Calculated properties

According to DFT-HSE06, N replacing O in tetragonal rutile SnO$_2$ (charge +2, spin 1/2, about C1 symmetry, nucleus: Sn with 6 O at 1.99 to 2.29 Å, 3.3 Å from the atom with the most spin) (remark: this charge is never the stable one; the isotropic part lacks core polarization) has a principal ¹¹⁹Sn hyperfine coupling constant of smallest magnitude of -68.1 MHz, a principal ¹¹⁹Sn hyperfine coupling constant of intermediate magnitude of -69.6 MHz and a principal ¹¹⁹Sn hyperfine coupling constant of largest magnitude of -103 MHz.